[optB88-vdW//rev-vdW-DF2] the reaction RhCl3* + Al* → RhCl2* + AlCl* on Rh(111) (remark: this method puts whole depositions too far uphill): reaction energy (each species adsorbed separately) = -0.85 eV
[HSE06 on r2SCAN geometries] a-In–Ga–Zn–O with cation ratio In:Ga:Zn = 2:2:1, O atom (bonded to 1 In, 1 Ga and 1 Zn at 1.86 to 2.11 Å), sample 2, generated by quenching, no defect introduced (remark: such values missed their lab check; a learned potential made the glass): quadrupole coupling C_Q of ¹⁷O = 4.95 MHz
[DFT (r2SCAN)] Pr-doped monoclinic HfO2 (P21/c) with Pr on 6.25% of cation sites and charge-compensating vacancies on 1.56% of O sites, zero pressure, one Hf30Pr2O63 SQS (remark: not checked against measurements): shortest edge of the pseudocubic cell = 5.139 Å, middle edge of the pseudocubic cell = 5.221 Å, longest edge of the pseudocubic cell = 5.311 Å
[r2SCAN+rVV10] (111)-stacked superlattice of perovskite-structured SrTiO3 and CaTiO3, bilayer period of 1 + 3 cation planes, mechanically free, symmetry P21 (remark: not checked against measurements): largest displacement of O from its ideal site = 0.44 Å
[DFT (r2SCAN)] N_O defect in a-In-Ga-Zn-O with a cation ratio of In:Ga:Zn = 5:1:6, on a fourfold-coordinated O site with Zn (1.94, 1.97, 2.03 Å) and In (2.10 Å) neighbors in the pristine host (remark: a learned potential made the glass; not checked against measurements, and a related check on crystals missed; one site in one model; in a larger cell the conduction band may take its electrons): transition level above valence band (+1/-1) = 0.82 eV
[optB88-vdW//rev-vdW-DF2] decomposition of adsorbed SiCl4 to adsorbed SiCl3 and adsorbed Cl on silicon-terminated HfSi(210) (indexed with b < c < a) (remark: not checked against measurements): reaction energy (each species adsorbed separately) = -2.25 eV
[ωB97M-V//r2SCAN+rVV10] monoclinic ZrO2(-111), hydroxylated (4.5 bridging OH per nm²), reaction O-H* + HfCl4 → O-HfCl3* + HCl at a full inhibitor layer of butanal (bound by butanal + H* → C4H9O*; 3.0 per nm²), supercell area of 1.33 nm² (remark: not checked against measurements; other bonds change too): reaction energy (from the separated reactants to the separated products) = -2.41 eV
[DFT (PBEsol)] wurtzite Al0.75Sc0.25N with Be on 2.08% of the cation sites and O on 2.08% of the anion sites, stress-free, one quasi-random Al35Sc12BeN47O cell: static permittivity perpendicular to c (at fixed strain) = 9.53, static permittivity along c (at fixed strain) = 12.84
[r2SCAN on r2SCAN+rVV10 geometries] hydrogen-passivated Si0.5Ge0.5(100)-2×1 surface (one H on each dimer atom), C atom (bonded to H, C and N; one of 2 alike) of intact adsorbed 1,3-dimethylimidazol-2-ylidene, surface coverage 0.82 nm⁻² (remark: one random arrangement of the alloy; at best metastable, as a reacted form is lower; a bond of the surface opens; less sure, as electrons probably drifted into a level that the hole pulls down): Bader charge of C (with the core hole, counting its charge) = -0.78 e, adsorbate's gain of Bader electrons with the core hole (which overstates the charge transfer) = 0.30
[LAK on r2SCAN geometries] a-InGaZnO4 obtained at a quenching rate of 270 K ps⁻¹, Ga atom (bonded to 4 O; 2.67 Å from the defect) at interstitial H (charge +1; as a hydroxyl; nearest metals Ga at 2.3 Å, In at 2.5 Å, Ga at 2.5 Å, Zn at 2.6 Å and Ga at 2.7 Å) (remark: such values missed their lab check; a learned potential made the glass): quadrupole coupling C_Q of ⁷¹Ga = 17.9 MHz
[r2SCAN ΔSCF on r2SCAN+rVV10 geometries] hydroxylated monoclinic HfO2(-111), with 2.3 terminal OH and 2.3 bridging OH per nm², Hf atom (in C5H6HfO; bonded to O and 5 C, and to 3 O of the surface) of the adsorbed product of the step (O)2Hf(C5H5)(NMe2)* + H2O → (O)2Hf(C5H5)(OH)* + HNMe2 (earlier: HfCp(NMe2)3 binds at O-H and loses NMe2 as HNMe2, then the grafted group loses NMe2 as HNMe2 to another O-H), coverage 0.76 per nm² (remark: its lab check passed, but had no case like this; the product may have lower forms; less sure for a transition metal in a compound): core-level Hf 4f7/2 binding-energy shift (relative to the substrate's own line) = -0.16 eV, initial-state part of the Hf 4f7/2 shift (relative to the substrate's own line) = -0.22 eV, final-state (screening) part of the Hf 4f7/2 shift (relative to the substrate's own line) = 0.06 eV
[rev-vdW-DF2//r2SCAN+rVV10] otherwise hydrogen-covered 4H-SiC(11-20), reaction SiH4(g) → SiH3* + H* (dissociative adsorption; SiH3 goes to the C atom and H to the Si atom) at two bonded surface atoms (bare Si and bare C), surface supercell of 1.07 nm² (remark: not checked against measurements): adsorption energy before reaction (negative if bound) = -0.35 eV, reaction energy (from the separated reactants to the product) = -2.54 eV
[r2SCAN+rVV10] polar Pca2₁ ZrO2 containing Ca on 9.38% of cation sites together with compensating O-site vacancies on 4.69% of O sites, zero pressure, one Zr29Ca3O61 SQS (remark: the polar phase is strongly distorted): volume per cation site = 34.26 Å³, mean polar displacement of the anions from their fluorite sites = 0.205 Å
[r2SCAN ΔSCF on r2SCAN+rVV10 geometries] O-covered Mo(110) (0.50 ML, threefold sites, 2×1), surface Mo atom (bonded to H, O and 10 Mo; 1.2 Å below the adsorbate-free surface's top heavy atom) beside reacted CF3COOH (split into C2F3O2 (on Mo) and H (on Mo)), surface coverage 0.89 nm⁻² (remark: its lab check passed, but had no case like this; other products may be lower): core-level Mo 3d5/2 binding energy (from the Fermi level, calibrated to one measured line) = 228.11 eV, core-level Mo 3d5/2 binding-energy shift (relative to the substrate's own line) = 0.22 eV, initial-state part of the Mo 3d5/2 shift (relative to the substrate's own line) = 0.32 eV, final-state (screening) part of the Mo 3d5/2 shift (relative to the substrate's own line) = -0.10 eV
[rev-vdW-DF2] adsorbed Ag atom (Ag_ad) on free-standing monolayer 1T-SnS2 (remark: depends on the cell's size; a carrier spreads over the cell; not checked against measurements): formation energy when neutral (from fcc Ag) = 1.03 eV
[DD-RSH-CAM] ordered Hf0.5Zr0.5O2 (space group P2_1, #4), substitutional nitrogen on the oxygen site, ordered alloy, 2a site coordinated by 2 Zr, 1 Hf and 1 O at an average distance of 2.21 Å (remark: this method missed its lab check on levels): zero phonon line (electron capture at charge 0) = 3.81 eV, relaxation energy (electron capture at charge 0) = 1.28 eV, mean phonon energy (electron capture at charge 0) = 55 meV, lower bound on the Huang Rhys factor (electron capture at charge 0) = 23.1, classical barrier to nonradiative capture (electron capture at charge 0) = 1.25 eV, emission peak if radiative (electron capture at charge 0) = 2.53 eV